r2SCAN gives a Zn atom (bonded to 4 O; 3.85 Å from the defect) at an O vacancy holding one H (charge +1; as H on metal; the missing O was bonded to 3 Ga; nearest metals Ga at 1.8 Å, Ga at 1.9 Å, Ga at 2.8 Å, Ga at 3.5 Å and Ga at 3.7 Å) in a-GaZnO (Ga:Zn = 2:1) (remark: not checked against measurements; a learned potential made the glass; includes a lasting rearrangement of the glass; without the cell's charged background, about 0.2 eV higher per unit of positive charge; with the core hole its sign may differ) an initial-state Zn 1s binding-energy shift (relative to its element's mean in the defect-free film) of 0.41 eV and an initial-state Zn 1s binding-energy shift (relative to the same atom without the defect) of 0.14 eV. DD-PBE0 on HSE06 geometries predicts that Ni on Y's site in cubic Y2O3 [Ia-3] (charge 0, spin 1/2, on the Y site with 6 O at a mean 2.28 Å, about Ci symmetry, nucleus: Y with 6 O at 2.20 to 2.35 Å, 4.0 Å from the atom with the most spin, mean of 2 alike) has a net spin on the atom (in its Voronoi cell) of 0.002 electrons. ωB97M-V/SMD//B3LYP-D4 gives the first transition state in the aqueous cleavage of the Si-C bond of SiH-CH2 at a corner of the cage Si4(CH2)6, whose other corners bear H (a cluster model of SiC) by F⁻ (3 further explicit waters, etchant at 1 mol/L, associative path; at this point: Si-F forms) a Si-C Wiberg bond order (bond to the leaving group) of 0.72, an intrinsic atomic orbital charge on the central Si of 1.26 e, an intrinsic atomic orbital charge on the leaving C of -1.09 e and a Si-F Wiberg bond order (forming bond) of 0.20. rev-vdW-DF2 predicts that the reaction between adsorbed CH and one oxygen adatom giving adsorbed OH and a carbon adatom on the (100) face of iridium (remark: not checked against measurements) has a reaction energy (each species adsorbed separately) of 0.07 eV. r2SCAN + T-matrix and Boltzmann transport predicts that the Fe_Ga defect in GaSb (q = -1, S = 4/2, without phonon–carrier scattering, n_def = 1×10²⁰ cm⁻³) (remark: this method missed its lab check on dopants that give free carriers; leaves out scattering by the defect's spin or reorientation) has a mean phonon-defect scattering rate from the mass change alone (0.5 THz) of 0.00075 ns⁻¹, a mean phonon-defect scattering rate from the mass change alone (1 THz) of 0.017 ns⁻¹, a mean phonon-defect scattering rate from the mass change alone (1.5 THz) of 0.27 ns⁻¹, a mean phonon-defect scattering rate from the mass change alone (2 THz) of 1.0 ns⁻¹ and a mean phonon-defect scattering rate from the mass change alone (3 THz) of 0.11 ns⁻¹. r2SCAN predicts that lead at the coincidence-lattice interface of copper (111) with the nitrogen-terminated (111) face of TiN (A = 0.66 nm² per solute, coincidence lattice of 4:3 surface meshes, azimuthal rotation 30°, TiN strained by -2.4% and -2.4%) (remark: this method missed its lab check; an idealized interface, with no sites tried inside the TiN) has a Rice-Wang change in the work of separation per solute atom (negative if embrittling) (solute on the Cu fracture surface) of -2.50 eV and a change in the work of separation per area (solute on the Cu fracture surface) of -0.60 J/m². r2SCAN on HSE06 geometries predicts that a nearest-neighbor Si_Hf–Y_Hf pair in hafnon (HfSiO4) (charge -2, spin 1/2, about C1 symmetry, nucleus: O with 1 Si at 1.60 Å and 1 Hf at 2.13 Å, 2.48 Å from the atom with the most spin) (remark: in a test radical the isotropic part was over 25% off the all-electron value) has an isotropic ¹⁷O hyperfine coupling a of -81.2 MHz and an axial ¹⁷O hyperfine coupling b (A∥ = a + 2b) of -6.43 MHz. r2SCAN ΔSCF gives a nearest-neighbor Al_Zn–In_Zn pair in ZnSe (charge 0, atom: In with 4 Se at 2.67 to 3.35 Å, 1 Al at 2.76 Å and 2 Zn at 3.23 Å, part of the defect) (remark: such values missed their lab check, which had only other elements) a core-level In 3d binding-energy shift (relative to In on Zn's site at charge +1) of -1.55 eV, an initial-state part of the In 3d shift (relative to In on Zn's site at charge +1) of -1.47 eV and a final-state (screening) part of the In 3d shift (relative to In on Zn's site at charge +1) of -0.08 eV.